Calculated properties

Q: What does r²SCAN give for nickel orthotitanate (0 0 1) [P4_122] (remark: may be polar)?
A: The surface energy is 1.15 J/m².